{"formula": "FeCu4S4", "sg": "I-42m, no. 121", "xc": "r²SCAN", "density of electronic states g(E) within roughly 0.2 eV on either side of the Fermi level [states/eV per atom]": 0.322, "spin polarization P close to the Fermi level [%]": 91.22, "maximum spin magnetic moment on a single atom [Bohr magnetons]": 3.272}
{"formula": "ordered Hf0.5Ti1.5N", "sg": "Amm2, no. 38", "xc": "r²SCAN", "frequency of the lowest Γ-point optical mode (negative values denote imaginary frequencies) [cm^-1]": 64.73}
{"formula": "CV2", "sg": "P-3m1, no. 164", "case": "-1.2% uniaxial deformation along [11-20]", "xc": "PBEsol+DMFT", "max. long-lived d moment (PM state) [Bohr magnetons]": 0.100, "largest instantaneous d-electron local moment [Bohr magnetons]": 1.768, "m*/m_band": 1.206}
{"formula": "In6As5N", "sg": "P31m, no. 157", "case": "under biaxial strain of -1% in the (10-10) plane", "xc": "r²SCAN+D4", "cell volume per atom [Å3/atom]": 25.3}
{"formula": "Sn2MoSiO6", "sg": "R3, no. 146", "xc": "r²SCAN+rVV10", "density of electronic states g(E) within roughly 0.4 eV on either side of the Fermi level [states/eV per atom]": 0.283, "spin polarization P close to the Fermi level [%]": 99.99, "maximum spin magnetic moment on a single atom [Bohr magnetons]": 1.266}
{"formula": "LiSrZnF6", "sg": "P312, no. 149", "case": "(0001) plane strained biaxially by +1.5%, remaining dimensions unchanged", "xc": "HSE", "computed band gap [eV]": 0.00}
{"formula": "HfTaNb2N4", "sg": "P4mm, no. 99", "xc": "r²SCAN+SOC", "density of electronic states g(E) within roughly 0.2 eV on either side of the Fermi level [states/eV per atom]": 0.405}
{"formula": "Ba2CaS3", "sg": "Immm, no. 71", "xc": "GGA-PBEsol", "frequency of the lowest Γ-point optical mode (negative values denote imaginary frequencies) [cm^-1]": 65.33}
{"formula": "chromium monoboride", "sg": "Cmcm, no. 63", "xc": "WC", "density of electronic states g(E) within roughly 0.2 eV on either side of the Fermi level [states/eV per atom]": 0.672, "average Fermi velocity [10⁵ m/s]": 3.389}
{"formula": "MgPtSn", "sg": "F-43m", "xc": "GGA-PBEsol", "formation enthalpy [eV/atom]": -0.68}
{"formula": "Ge3S4Se2", "sg": "P3m1, no. 156", "xc": "LDA", "remark": "doubtful: it includes the strain energy of another functional's geometry", "formation enthalpy [eV/atom]": -0.28}
{"formula": "Na2Li2SnO4", "sg": "C2/m, no. 12", "xc": "LDA", "computed minimum direct band gap [eV]": 2.115}
{"formula": "ordered In0.5Ga0.5Se0.75Te0.25", "sg": "R3m, no. 160", "xc": "revPBE0", "computed minimum direct band gap [eV]": 1.826}
{"formula": "La2PtAl3", "sg": "R-3m, no. 166", "case": "at 0.5 GPa", "xc": "PET-MAD-S 1.6 (machine-learned potential)", "cell volume per atom [Å3/atom]": 20.8}
{"formula": "MnP-type nickel germanide", "case": "(010) plane strained biaxially by +1.6%, remaining dimensions unchanged", "xc": "HSE", "computed band gap [eV]": 0.00}
{"formula": "Li2Bi2O2SSe", "sg": "P4mm, no. 99", "xc": "rVV10", "remark": "doubtful", "direction-averaged hole mass mh (harmonic mean) [m₀]": 0.793}